DFT results

1. ordered InP₀.₇₅As₀.₂₅ [Pmm2], tin incorporated on the arsenic sublattice, on 1 of 4 sublattice sites: DFT-r2SCAN substitution energy 1.90 eV
2. ordered Sr₂Mo₀.₅W₀.₅O₄ [Cmmm]: MACE-MPA-0 (machine-learned potential) volume 14.9 Å³/atom
3. KZrTe2 [R3m]: MACE-MPA-0 (machine-learned potential) (remark: without LO-TO splitting) highest zone-center phonon frequency 177 cm-1
4. Hf5Se7Te3 [P3m1], Nb substituting for Hf (site 5 of 5), 1 in 15: r2SCAN+D3(BJ) density of states within about 0.4 eV of the Fermi level 0.268 states/eV per atom
5. Co₂AlSi₂ (cobalt aluminum silicide) [P3̄m1]: DFT-PBEsol volume 12.0 Å³/atom
6. Ti₂MnIr₂CuGa₂ [P4̄m2], neutral iridium on the copper site, cell size N_atoms = 32: HSEsol density of states within about 0.4 eV of the Fermi level 0.233 states/eV per atom
7. fergusonite LuNbO4 [C2/c], Mn substituting for Nb, 25% Mn: DFT-PBEsol net spin moment of the cell 2 μB, largest spin moment on one atom 1.500 μB
8. Y-Rh-Zn compound YRhZn, (101̄0)-oriented film, film thickness ~12 Å, plane indexed on the ordered lattice, Pd replacing the outermost Rh atoms: DFT-PBEsol work function 3.18 eV